formula; symmetry; theory; result
Al₂MgO₄ spinel; Fd3̄m; DFT (r2SCAN); "rms displacement along one axis (O, 0 K) 4.9 pm; rms displacement along one axis (O, 300 K) 6.2 pm; rms displacement along one axis (Mg, 0 K) 4.6 pm; rms displacement along one axis (Mg, 300 K) 6.2 pm; rms displacement along one axis (Al, 0 K) 4.2 pm; rms displacement along one axis (Al, 300 K) 5.7 pm"
CuAu-ordered AsGa₂P; P4̄m2; DFT (r2SCAN); "rms displacement along one axis (P, 0 K) 4.7 pm; rms displacement along one axis (P, 300 K) 8.0 pm; rms displacement along one axis (Ga, 0 K) 4.2 pm; rms displacement along one axis (Ga, 300 K) 8.6 pm; rms displacement along one axis (As, 0 K) 3.9 pm; rms displacement along one axis (As, 300 K) 8.0 pm"
1:2 ordered perovskite Ba₃MgNb₂O₉; -; DFT (r2SCAN); "rms displacement along one axis (Ba, 0 K) 3.5 pm; rms displacement along one axis (Ba, 300 K) 7.6 pm"
3R-MoSeS; R3m; DFT (r2SCAN); "rms displacement along one axis (S, 0 K) 4.5 pm; rms displacement along one axis (S, 300 K) 7.7 pm; rms displacement along one axis (Se, 0 K) 3.7 pm; rms displacement along one axis (Se, 300 K) 7.5 pm; rms displacement along one axis (Mo, 0 K) 3.2 pm; rms displacement along one axis (Mo, 300 K) 6.7 pm"
orthorhombic HgP₂; Pna2₁; DFT (r2SCAN); "rms displacement along one axis (P, 0 K) 4.9 pm; rms displacement along one axis (P, 300 K) 9.2 pm; rms displacement along one axis (Hg, 0 K) 4.1 pm; rms displacement along one axis (Hg, 300 K) 13.0 pm"
rhombohedral BiInMg₂O₆; R3; DFT (r2SCAN); "rms displacement along one axis (O, 0 K) 5.3 pm; rms displacement along one axis (O, 300 K) 7.3 pm; rms displacement along one axis (Mg, 0 K) 4.9 pm; rms displacement along one axis (Mg, 300 K) 7.2 pm; rms displacement along one axis (In, 0 K) 3.2 pm; rms displacement along one axis (In, 300 K) 6.3 pm"
hexagonal GaP; -; DFT (r2SCAN); "rms displacement along one axis (P, 0 K) 4.6 pm; rms displacement along one axis (P, 300 K) 7.8 pm; rms displacement along one axis (Ga, 0 K) 4.1 pm; rms displacement along one axis (Ga, 300 K) 8.2 pm"
rhombohedral AsB₆; R3̄m; DFT (r2SCAN); "rms displacement along one axis (B, 0 K) 5.0 pm; rms displacement along one axis (B, 300 K) 5.8 pm; rms displacement along one axis (As, 0 K) 3.2 pm; rms displacement along one axis (As, 300 K) 4.9 pm"
monoclinic AuCl₂IRb₄; P2/m; DFT (r2SCAN); "rms displacement along one axis (Cl, 0 K) 7.0 pm; rms displacement along one axis (Cl, 300 K) 17.8 pm; rms displacement along one axis (Rb, 0 K) 5.8 pm; rms displacement along one axis (Rb, 300 K) 18.0 pm; rms displacement along one axis (I, 0 K) 5.2 pm; rms displacement along one axis (I, 300 K) 17.7 pm"
orthorhombic BaN₈OSi₆; Imm2; DFT (r2SCAN); "rms displacement along one axis (Ba, 0 K) 4.2 pm; rms displacement along one axis (Ba, 300 K) 10.5 pm"
sinoite (N₂OSi₂); -; DFT (r2SCAN); "rms displacement along one axis (N, 0 K) 4.9 pm; rms displacement along one axis (N, 300 K) 6.5 pm; rms displacement along one axis (O, 0 K) 5.6 pm; rms displacement along one axis (O, 300 K) 8.0 pm; rms displacement along one axis (Si, 0 K) 3.8 pm; rms displacement along one axis (Si, 300 K) 5.4 pm"
cubic CaIn₂O₄; Fd3̄m; DFT (r2SCAN); "rms displacement along one axis (O, 0 K) 5.5 pm; rms displacement along one axis (O, 300 K) 8.1 pm; rms displacement along one axis (Ca, 0 K) 4.6 pm; rms displacement along one axis (Ca, 300 K) 8.1 pm; rms displacement along one axis (In, 0 K) 3.3 pm; rms displacement along one axis (In, 300 K) 7.1 pm"
MgZnO2; Pna21; DFT (r2SCAN); "rms displacement along one axis (O, 0 K) 5.4 pm; rms displacement along one axis (O, 300 K) 7.8 pm; rms displacement along one axis (Mg, 0 K) 5.0 pm; rms displacement along one axis (Mg, 300 K) 7.8 pm; rms displacement along one axis (Zn, 0 K) 4.2 pm; rms displacement along one axis (Zn, 300 K) 8.0 pm"
triclinic AgCu₃In₄Te₈; P1; DFT (r2SCAN); "rms displacement along one axis (Cu, 0 K) 5.3 pm; rms displacement along one axis (Cu, 300 K) 13.7 pm; rms displacement along one axis (Ag, 0 K) 5.2 pm; rms displacement along one axis (Ag, 300 K) 16.2 pm; rms displacement along one axis (In, 0 K) 4.3 pm; rms displacement along one axis (In, 300 K) 12.3 pm"
B4 MgSe; -; DFT (r2SCAN); "rms displacement along one axis (Mg, 0 K) 6.1 pm; rms displacement along one axis (Mg, 300 K) 12.4 pm; rms displacement along one axis (Se, 0 K) 4.7 pm; rms displacement along one axis (Se, 300 K) 11.5 pm"
cubic BeSe₄Zn₃; P4̄3m; DFT (r2SCAN); "rms displacement along one axis (Be, 0 K) 7.1 pm; rms displacement along one axis (Be, 300 K) 10.4 pm; rms displacement along one axis (Zn, 0 K) 4.7 pm; rms displacement along one axis (Zn, 300 K) 10.5 pm; rms displacement along one axis (Se, 0 K) 4.1 pm; rms displacement along one axis (Se, 300 K) 8.8 pm"
half-Heusler CoSbTi; F4̄3m; DFT (r2SCAN); "rms displacement along one axis (Ti, 0 K) 4.0 pm; rms displacement along one axis (Ti, 300 K) 6.5 pm; rms displacement along one axis (Co, 0 K) 3.7 pm; rms displacement along one axis (Co, 300 K) 6.2 pm; rms displacement along one axis (Sb, 0 K) 3.1 pm; rms displacement along one axis (Sb, 300 K) 6.1 pm"
orthorhombic AsBeGeP; I2₁2₁2₁; DFT (r2SCAN); "rms displacement along one axis (As, 0 K) 3.9 pm; rms displacement along one axis (As, 300 K) 7.4 pm"
rhombohedral CMgN₂; R3̄m; DFT (r2SCAN); "rms displacement along one axis (C, 0 K) 5.5 pm; rms displacement along one axis (C, 300 K) 8.2 pm; rms displacement along one axis (N, 0 K) 6.0 pm; rms displacement along one axis (N, 300 K) 9.3 pm; rms displacement along one axis (Mg, 0 K) 5.3 pm; rms displacement along one axis (Mg, 300 K) 8.7 pm"
tetragonal Ag₂AlInTe₄; I4̄; DFT (r2SCAN); "rms displacement along one axis (Al, 0 K) 5.5 pm; rms displacement along one axis (Al, 300 K) 12.2 pm; rms displacement along one axis (Ag, 0 K) 5.4 pm; rms displacement along one axis (Ag, 300 K) 18.1 pm; rms displacement along one axis (In, 0 K) 4.4 pm; rms displacement along one axis (In, 300 K) 13.1 pm"
wurtz-stannite CdCu₂Se₄Si; -; DFT (r2SCAN); "rms displacement along one axis (Si, 0 K) 4.8 pm; rms displacement along one axis (Si, 300 K) 9.2 pm; rms displacement along one axis (Cu, 0 K) 5.4 pm; rms displacement along one axis (Cu, 300 K) 13.5 pm; rms displacement along one axis (Se, 0 K) 4.3 pm; rms displacement along one axis (Se, 300 K) 10.2 pm"
hexagonal CuGeSe₇Y₃; P6₃; DFT (r2SCAN); "rms displacement along one axis (Cu, 0 K) 5.2 pm; rms displacement along one axis (Cu, 300 K) 12.4 pm; rms displacement along one axis (Ge, 0 K) 4.0 pm; rms displacement along one axis (Ge, 300 K) 8.8 pm; rms displacement along one axis (Se, 0 K) 4.3 pm; rms displacement along one axis (Se, 300 K) 9.5 pm"
monoclinic Cu₂GeS₃; Cc; DFT (r2SCAN); "rms displacement along one axis (S, 0 K) 5.0 pm; rms displacement along one axis (S, 300 K) 9.1 pm; rms displacement along one axis (Cu, 0 K) 5.2 pm; rms displacement along one axis (Cu, 300 K) 11.9 pm; rms displacement along one axis (Ge, 0 K) 4.1 pm; rms displacement along one axis (Ge, 300 K) 8.6 pm"
orthorhombic CsCuSe₄Sm₂; Cmcm; DFT (r2SCAN); "rms displacement along one axis (Sm, 0 K) 3.7 pm; rms displacement along one axis (Sm, 300 K) 9.6 pm"